Calculated properties

| Crystal | Case | Functional | Remark | Result |
|---|---|---|---|---|
| intermediate in the aqueous cleavage of the Ga-O bond of Ga(OH)2(H2O)-OIn(OH)2(H2O) (a cluster model of an oxide of In, Ga, Zn or Sn, such as IGZO or ITO) by H3PO4 | 3 further explicit waters, etchant at 1 mol/L, a path on which the metal first binds the new group; at this point: with the bond whole and a new group other than water on the metal | B3LYP-D4/C-PCM | - | Ga–O_LG distance (LG: leaving group) 1.900 angstrom |
| the transition state in the aqueous cleavage of the Ga-O bond of Ga(OH)2(H2O)-OGa(OH)2(H2O) (a cluster model of Ga2O3) by OH⁻ | 3 further explicit waters, etchant at 1 mol/L, hydrolysis; at this point: Ga-O breaks | B3LYP-D4/C-PCM | - | Ga–O_LG distance (LG: leaving group) 2.676 angstrom; magnitude of the imaginary vibrational frequency 78 cm⁻¹ |
| aqueous [Ga(H2O)5-OH2]³⁺ | before any attack on the bond shown by the dash | B3LYP-D4/C-PCM | continuum solvation is poor at so high a charge | Ga–O_LG distance (LG: leaving group) 1.993 angstrom |
| gaseous Ga(hfac) | hfac: hexafluoroacetylacetonato | PBE0-D3(BJ) | - | coordination bond length Ga-O, central atom to ligand 2.090 angstrom; intrinsic atomic orbital charge on the central Ga 0.49 e; Bader charge of the central Ga atom 0.78 e |
| the second transition state in the aqueous cleavage of the Ga-O bond of Ga(OH)F(H2O)-OGa(OH)2(H2O) (a cluster model of Ga2O3) by HF with H3O⁺ | 3 further explicit waters, etchant at 1 mol/L, its parts already together, a path on which the metal first binds the new group; at this point: Ga-O breaks and H transfer | B3LYP-D4/C-PCM | - | Ga–O_LG distance (LG: leaving group) 2.451 angstrom; magnitude of the imaginary vibrational frequency 240 cm⁻¹ |
| third transition state in the aqueous cleavage of the Ga-O bond of Ga(OH)2(H2O)-OSi(OH)3 (a cluster model of a silicate of Ga) by HCl | 3 further explicit waters, etchant at 1 mol/L, its parts already together, a path on which the metal first binds the new group; at this point: Ga-O breaks | B3LYP-D4/C-PCM | - | Ga–O_LG distance (LG: leaving group) 2.902 angstrom; magnitude of the imaginary vibrational frequency 106 cm⁻¹ |
| the first transition state in the aqueous cleavage of the Ga-O bond of Ga(OH)F(H2O)-OGa(OH)2(H2O) (a cluster model of Ga2O3) by H2O2 (keeping its O-O bond) | 3 further explicit waters, etchant at 1 mol/L, a path on which the metal first binds the new group; at this point: Ga-O forms | B3LYP-D4/C-PCM | - | Ga–O_LG distance (LG: leaving group) 1.866 angstrom; magnitude of the imaginary vibrational frequency 48 cm⁻¹; incipient Ga–O bond length 3.318 angstrom; forming bond–leaving group bond angle 74 degrees |
| first transition state in the aqueous cleavage of the Ga-O bond of Ga(OH)2(H2O)-OGa(OH)2(H2O) (a cluster model of Ga2O3) by NH2OH (by its O) | 3 further explicit waters, etchant at 1 mol/L, a path on which the metal first binds the new group; at this point: Ga-O forms and H transfer | B3LYP-D4/C-PCM | - | Ga–O_LG distance (LG: leaving group) 1.846 angstrom; magnitude of the imaginary vibrational frequency 487 cm⁻¹; incipient Ga–O bond length 2.315 angstrom; forming bond–leaving group bond angle 89 degrees |
| gaseous GaO2⁻ | singlet, anion of: gallium dioxide | ωB97X-D3(BJ) | - | r(Ga-O) (center to ligand) 1.683 angstrom; θ_O-Ga-O 180 degrees |
| the second transition state in the aqueous cleavage of the Ga-O bond of [Ga(OH)3-OSi(OH)3]⁻ (a cluster model of a silicate of Ga) by HF2⁻ | 3 further explicit waters, etchant at 1 mol/L, a path on which the metal first binds the new group; at this point: Ga-F forms | B3LYP-D4/C-PCM | continuum solvation is poor at so high a charge | Ga–O_LG distance (LG: leaving group) 1.861 angstrom; magnitude of the imaginary vibrational frequency 54 cm⁻¹; incipient Ga–F bond length 2.803 angstrom; forming bond–leaving group bond angle 84 degrees |
| gaseous Ga(OMe) | name: methoxogallium | ωB97X-D3(BJ) | - | Ga-O internuclear distance 1.792 angstrom |
| gaseous GaOF⁺ | doublet, cation of: fluorooxogallium | ωB97X-D3(BJ) | - | Ga-O internuclear distance 1.749 angstrom; Ga-F internuclear distance 1.667 angstrom; fluorine–gallium–oxygen angle 180 degrees |